Cr2Ru2O11 [R-3m] by r2SCAN+U+rVV10 → largest site-resolved magnetic moment 0.87 μ_B, J_s 0.00 T, E(lowest non-FM order) − E(FM) -115.7 meV per magnetic atom